DFT results

We ran r2SCAN+rVV10 on the etch step (*Si)2SiBr2 + Br2(g) → (*Si)SiBr3 + *SiBr (Br2 breaking the Si-Si back bond; once the site has reacted with 1 Br2) on Si(100)-(2×1) passivated with one Br per dimer atom (two per dimer) (A = 1.18 nm² per surface cell) (remark: this method missed its lab check on barriers; a higher saddle may lie on the way; a ligand bridges two atoms, which the equation doesn't show; a lower path may exist; includes the strain of a crowded layer; one ligand starts as a bridge to another atom; other bonds change too; the saddle covers only a later part of the step; the saddle covers only part of the step) and found that its E$_{b}$,rev is 2.39 eV.